Q: What does HSE06 hybrid DFT give for sulfur-site bromine in stibnite (antimony trisulfide) (4c Wyckoff site, 3 Sb neighbors, mean distance 2.75 Å)?
A: The minimum Br–Sb interatomic distance in charge state +1 is 2.89 angstrom, the Br displacement from the ideal lattice site, charge state +1 is 0.08 angstrom, the minimum Br–Sb interatomic distance in charge state -1 is 2.67 angstrom and the Br displacement from the ideal lattice site, charge state -1 is 0.12 angstrom.